First-principles data

tetragonal Ta8V8Fe5Co3 (P422) by HSE06 → electronic DOS in a window of about ±0.4 eV centered on the Fermi energy 0.723 states/eV per atom, mixing enthalpy with respect to P4/nbm TaVCo and P4/nbm TaVFe 1.929 meV/atom
tetragonal LuAu4 (I4/m) by r2SCAN → cell volume per atom 18.5 Å3/atom
tetragonal Pt8Pd (I4/mmm), (110)-oriented surface, thickness t = 17.6 Å by HSEsol → electronic DOS in a window of about ±0.2 eV centered on the Fermi energy 1.226 states/eV per atom
tetragonal Ni2HfGe2 (I4/mmm), (100)-oriented surface, thickness t = 7.6 Å by SevenNet-0 (machine-learned potential) → E_surf 1.34 J/m2
monoclinic CaGa4O7 (C2/c), Be_Ga (site 2 of 2), 1 out of 8 by r2SCAN → theoretical maximum gap around the Fermi energy 3.388 eV, theoretical HOMO-LUMO energy gap ΔE_HL 0.000 eV
orthorhombic CaAu2Al (Pnma), (100)-oriented surface, thickness t = 11.2 Å by PET-OMat-S (machine-learned potential) → E_surf 1.01 J/m2
orthorhombic SrMg2Pt (Cmcm), (001)-oriented surface, thickness t = 12.2 Å by PBEsol → theoretical band gap E_g 0.00 eV
rhombohedral MgCd2ZnS4 (R3m), (11-20)-oriented surface, thickness t = 8.0 Å by HISS (remark: doubtful: it includes the strain energy of another functional's geometry) → E_surf 0.47 J/m2
PtS2 (Pbca), sheet, 3 layers by SCAN+rVV10 → IP 5.56 eV
rhombohedral Co4Pd2Ni (R3m), Ir_Co (next to 9 Co and 3 Ni), 6.25% Ir-doped by r2SCAN → electronic DOS in a window of about ±0.4 eV centered on the Fermi energy 0.941 states/eV per atom, spin polarisation near the Fermi level -66.99 %, total magnetic moment per cell 34.52 Bohr magnetons, maximum site-projected spin moment 2.041 Bohr magnetons
orthorhombic La3ZnO (Imma), neutral La_Zn, pure-element reservoirs, 30-atom supercell by r2SCAN → energy of formation 1.07 eV
TiAl2 (Pmmn) by PBEsol+DMFT → max. long-lived d moment (PM state) 0.199 Bohr magnetons, maximum instantaneous local moment of a d shell 1.663 Bohr magnetons, effective mass enhancement 1.145